Calculated properties

Calculations on Al4N3F3 (C2) with DFT-PBE yield a hole mass (harmonic mean over directions) of 1.976 m_e, a shear modulus (Hill average) of 84.61 GPa, a Young's modulus (Hill average) of 211.0 GPa, a Poisson's ratio (Hill average) of 0.247 and a longitudinal speed of sound in a polycrystal of 8.572 km/s.
Calculations on As(O) in rock-salt magnesium monoxide (1 in 16) with DFT-PBEsol yield a net spin moment of the cell of 0.999 μB and a largest spin moment on one atom of 0.316 μB.